Simulation summary

r²SCAN gives a Zn atom (with a share of the trapped electrons; neighbours O at 1.94 and 1.94 Å; nearest metal Ga at 2.47 Å; 1.29 Å from the defect) at an O vacancy (charge 0; the missing O was bonded to 1 Ga and 2 Zn; nearest metals Zn at 1.3 Å, Ga at 1.6 Å, Zn at 2.2 Å, Zn at 3.4 Å and Ga at 3.4 Å) in amorphous gallium-zinc oxide (1:2 Ga:Zn) (remark: such values missed their lab check; a learned potential made the glass) a zinc-67 quadrupolar coupling C_Q of 41.8 MHz and a quadrupolar asymmetry parameter η<sub>Q</sub> of 0.34.
r²SCAN gives a Zn atom (bonded to 4 O and 1 H; to 4 O without the defect; 2.24 Å from the defect) at interstitial H (charge -1; as H on metal; nearest metals Zn at 1.7 Å, In at 1.9 Å, Zn at 2.2 Å, In at 2.5 Å and Zn at 2.9 Å) in amorphous indium-zinc oxide (1:3 In:Zn) (remark: such values missed their lab check; a learned potential made the glass; usually not the lowest form at this charge) a zinc-67 quadrupolar coupling C_Q of -13.2 MHz and a quadrupolar asymmetry parameter η<sub>Q</sub> of 0.63.
LAK on r²SCAN geometries gives a Zn atom (bonded to 4 O; 1.96 Å from the defect) at an O vacancy with one H 2.1 Å away (charge -1; as H on metal; the missing O was bonded to 1 Ga and 3 Zn; the metals nearest to the vacant site are Ga at 1.7 Å, Zn at 1.8 Å, Zn at 2.0 Å, Zn at 2.6 Å and Zn at 2.7 Å) in amorphous InGaZnO<sub>4</sub> generated with a cooling rate of 270 K/ps (remark: such values missed their lab check; a learned potential made the glass; it may ionize in a larger cell; metals trap two of the electrons, and in HSE06 such forms are almost never as stable as charge +1; includes a lasting rearrangement of the glass) a zinc-67 quadrupolar coupling C_Q of 30.0 MHz.
HSE06 on r²SCAN geometries predicts that a Zn atom (bonded to 4 O; 2.45 Å from the defect) at interstitial H (charge -1; as a hydroxyl; nearest metals Zn at 2.4 Å, Ga at 2.4 Å, Zn at 2.4 Å, Zn at 2.6 Å and Ga at 3.2 Å) in amorphous gallium-zinc oxide (1:1 Ga:Zn) (remark: such values missed their lab check; a learned potential made the glass; metals trap two of the electrons; includes a lasting rearrangement of the glass) has a zinc-67 quadrupolar coupling C_Q of -23.2 MHz.
r²SCAN predicts that a Zn atom (bonded to 4 O; 2.49 Å from the defect) at an O vacancy (charge +2; the missing O was bonded to 4 Zn; nearest metals Zn at 2.0 Å, Zn at 2.1 Å, Zn at 2.3 Å, Zn at 2.5 Å and Zn at 3.5 Å) in amorphous indium-zinc oxide (1:2 In:Zn) (remark: such values missed their lab check; a learned potential made the glass; includes a lasting rearrangement of the glass; the sign means little, as η is near 1) has a zinc-67 quadrupolar coupling C_Q of -21.2 MHz and a quadrupolar asymmetry parameter η<sub>Q</sub> of 0.90.
r²SCAN with semicore states predicts that a Zn atom (bonded to 4 O at 1.92 to 2.09 Å) in amorphous indium-zinc oxide (1:5 In:Zn) (undefected host, quenched structure no. 5) (remark: such values missed their lab check; a learned potential made the glass) has a zinc-67 quadrupolar coupling C_Q of 25.6 MHz.
HSE06 on r²SCAN geometries gives a Zn atom (bonded to 4 O; to 5 O without the defect; 2.68 Å from the defect) at an O vacancy holding two H (charge 0; as two H on metals; the missing O was bonded to 1 Ga and 3 Zn; nearest metals Ga at 1.6 Å, Zn at 2.1 Å, Zn at 2.2 Å, Zn at 2.7 Å and Zn at 3.4 Å) in In-Ga-Zn oxide (amorphous, 1:3:6 metal atomic ratio) (remark: such values missed their lab check; a learned potential made the glass) a zinc-67 quadrupolar coupling C_Q of 17.0 MHz.
HSE06 on r²SCAN geometries predicts that a Zn atom (bonded to 4 O; to 5 O without the defect; 3.89 Å from the defect) at interstitial H (charge -1; as a hydroxyl; nearest metals In at 2.6 Å, In at 2.6 Å, In at 2.6 Å, Ga at 2.7 Å and Zn at 2.9 Å) in amorphous In-Ga-Zn oxide (In:Ga:Zn = 5:1:6) (remark: such values missed their lab check; a learned potential made the glass; it may ionize in a larger cell; metals trap two of the electrons, and in HSE06 such forms are almost never as stable as charge +1; includes a lasting rearrangement of the glass; the sign means little, as η is near 1) has a zinc-67 quadrupolar coupling C_Q of -16.2 MHz.
LAK on r²SCAN geometries gives a Zn atom (bonded to 4 O at 1.93 to 2.16 Å) in amorphous In-Ga-Zn oxide (In:Ga:Zn = 2:1:3) (defect-free, quenched sample 4) (remark: such values missed their lab check; a learned potential made the glass) a zinc-67 quadrupolar coupling C_Q of 22.5 MHz.
LAK on r²SCAN geometries gives a Zn atom (bonded to 4 O; 4.00 Å from the defect) at an O vacancy holding two H (charge 0; as two H on metals; the missing O was bonded to 1 Ga and 3 Zn; nearest metals Zn at 1.6 Å, Ga at 2.0 Å, Zn at 2.2 Å, Zn at 2.3 Å and Ga at 3.3 Å) in amorphous gallium-zinc oxide (1:5 Ga:Zn) (remark: such values missed their lab check; a learned potential made the glass) a zinc-67 quadrupolar coupling C_Q of -22.1 MHz.